Simulation summary

amorphous In-Ga oxide (In:Ga = 2:1), O atom (bonded to 1 In and 2 Ga; to 2 In and 2 Ga without the defect; 2.84 Å from the defect) at interstitial H (charge -1; as a hydroxyl; nearest metals Ga at 2.4 Å, In at 2.6 Å, Ga at 2.8 Å, In at 3.0 Å and In at 3.1 Å) by HSE06 on r2SCAN geometries (remark: such values missed their lab check; a learned potential made the glass; metals trap two of the electrons, and in HSE06 such forms are almost never as stable as charge +1) => C_Q (e²qQ/h) of ¹⁷O 4.72 MHz
monoclinic HfO₂(1̄11) with a hydroxylated surface: terminal OH 2.3 nm⁻², bridging OH 2.3 nm⁻², H₂O 2.3 nm⁻², reaction O-H* + SiH2(NEt2)2 → O-SiH2(NEt2)* + HNEt2 (first ligand exchange), 1.31 nm² cell by rev-vdW-DF2//r2SCAN+rVV10 (remark: not checked against measurements; other bonds change too) => reaction energy from separated reactants to separated products -0.29 eV, reaction energy to the adsorbed product state, referenced to the separated reactants, before desorption -0.66 eV, E_des (product) 0.37 eV
hexagonal GeO₂, nearest-neighbor Hf_Ge–Hf_Ge pair, charge +1, spin 1/2, about C1 symmetry, nucleus: O with 1 Ge at 1.73 Å and 1 Hf at 1.92 Å, 2.68 Å from the atom with the most spin by DD-PBE0 on HSE06 geometries (remark: a lower, rearranged state exists) => isotropic part of the ¹⁷O hyperfine tensor -3.98 MHz, electron–nuclear dipolar coupling constant T for ¹⁷O (A∥ = A_iso + 2T) -5.65 MHz, oxygen-17 quadrupole coupling constant (QCC) -4.86 MHz, atomic spin population (Voronoi partitioning) 0.028 electrons
Mo(N(CH₃)₂)4 adsorbed on O-precovered Mo(321) (10.8 O/nm²), 1.67 nm² cell by r2SCAN+rVV10//rev-vdW-DF2 (remark: the same calculation in rev-vdW-DF2 missed its lab check on clean surfaces; the layer rearranges into a higher form than its reference, and a lower one may exist) => adsorption energy, with more negative values meaning stronger binding -3.51 eV
CuAu-type In₀.₅Ga₀.₅As, nearest-neighbor V_In–Te_As pair, an ordered alloy, in its lowest form at each charge by DFT-HSE06 (remark: the spin is unsure; it may have changed its form; not checked against measurements) => (0/-1) charge transition level above the VBM at +2% biaxial strain in the (001) plane 0.237 eV
8-formula-unit perovskite BaZrO₃ cell containing 1 La and 1 Na in place of Ba atoms, lowest arrangement found, stress-free, space group P-4m2, pseudocubic axes a ≤ b ≤ c, single domain at 0 K and fixed strain by DFT (LDA) (remark: not checked against measurements) => c-axis large-signal dielectric constant κ for a ±1 MV/cm field swing 49.4, induced polarisation along the c axis at 1 MV/cm 4.28 μC/cm², energy storage density at 1 MV/cm along c 2.16 J/cm³
Bi monomer on bare NiAl(110) by r2SCAN+rVV10 => minimum adatom–Ni distance at the TS of the lowest-barrier hop 2.50 Å, transition-state height above the clean surface's topmost atom, for the lowest-barrier hop 2.10 Å, q_Bader at the saddle point of the easiest hop -0.30 e, absolute Hirshfeld spin moment of the adatom at the saddle point of the easiest hop 0.00 μ_B
amorphous In-Zn-O with In:Zn = 2:1, O atom (bonded to 4 In; 3.53 Å from the defect) at an O vacancy (charge +2; the missing O was bonded to 2 In and 2 Zn; nearest metals Zn at 2.0 Å, In at 2.2 Å, Zn at 2.3 Å, In at 2.4 Å and In at 3.6 Å) by LAK on r2SCAN geometries (remark: such values missed their lab check; a learned potential made the glass; includes a lasting rearrangement of the glass) => C_Q (e²qQ/h) of ¹⁷O 1.66 MHz